monoclinic InSr2LiB4O10 [P21/c] / r²SCANh / high-frequency relative permittivity: 2.85 / lowest zone-center optical phonon frequency: 50 cm-1 / maximum phonon frequency ω_max at Γ (with NAC): 1511 cm-1
orthorhombic perovskite SnCdO3 / DFT-r2SCAN / lattice thermal conductivity along the a axis at 300 K from the Boltzmann transport equation with r2SCAN: 3.95 W/mK / r2SCAN lattice thermal conductivity κL in the b direction at 300 K from the phonon Boltzmann equation: 4.40 W/mK / r2SCAN BTE lattice thermal conductivity along c at 300 K: 3.83 W/mK / phonon mean free path at 50% cumulative lattice thermal conductivity at 300 K (BTE, r2SCAN): 32.4 nm / average LTC at 300 K excluding isotope scattering, from r2SCAN Boltzmann transport calculations: 4.10 W/mK / Γ_4ph/Γ_total of heat-carrying phonons at 300 K (r2SCAN, BTE): 25.0 %
BaHgO2 [R-3m], (11-20) surface / DFT-r2SCAN / surface energy σ: 0.43 J/m^2
monoclinic Al3Ag5 [C2/m] / DFT-r2SCAN / shear modulus G: 33 GPa / elastic modulus (E): 89 GPa
orthorhombic Zn2MgN2(110) slab [Ibca] / DFT-r2SCAN / surface energy σ: 1.24 J/m^2
monoclinic GaAgTeS [Cc] / AMSET without the carriers' screening of phonons (r²SCAN's bands fitted to HSE06's, with spin-orbit coupling) / electron mobility at n = 10¹⁹ cm⁻³ and 600 K (AMSET): 130 cm² V⁻¹ s⁻¹
ZnMo8O10 [I41md] / DFT-r2SCAN / shear modulus G: 94 GPa / elastic modulus (E): 248 GPa
tetragonal AlZn2CuTe4 [I-4] / DFT-r2SCAN / atomic volume: 28.0 Å3/atom
beta-ZrSi [Cmcm] / DFT-r2SCAN / ρ(300 K) for 8 nm × 8 nm wire (r2SCAN, SOC-corrected where applicable): 32.4 μΩ·cm / electron Drude lifetime τD at T = 300 K from r2SCAN, with spin–orbit correction if any: 27.1 fs / r2SCAN Ziman electron-phonon resistivity at 77 K, SOC-corrected where applicable: 1.29 μΩ·cm / unscreened plasma frequency (r2SCAN, spin-orbit corrected where applicable): 3.67 eV / relative temperature coefficient of the electron-phonon resistivity, d(ln ρ)/dT, at 300 K: 0.403 % per K / resistivity anisotropy ρ_max/ρ_min (r2SCAN, with any spin-orbit correction): 1.31
hexagonal GaInSe3 [P61] / DFT-r2SCAN / atomic volume: 27.3 Å3/atom
monoclinic V3AlO9(100) slab [C2/c] / r²SCAN+rVV10 / surface energy σ: 0.81 J/m^2
orthorhombic Li2SiS3 [Cmc21] / Boltzmann equation in r²SCAN+rVV10 / wave-like tunneling fraction of the lattice thermal conductivity at 300 K from the Boltzmann transport equation with r2SCAN: 3.00 % / anisotropy factor κ_lat(max)/κ_lat(min) at T = 300 K from the BTE with the r2SCAN meta-GGA: 1.39 / lattice thermal conductivity along the least conductive direction at 300 K (BTE, r2SCAN): 5.07 W/mK / mean relative phonon linewidth at 300 K (BTE, r2SCAN): 1.60 % / average lattice thermal conductivity at 300 K from the Boltzmann transport equation with r2SCAN: 6.04 W/mK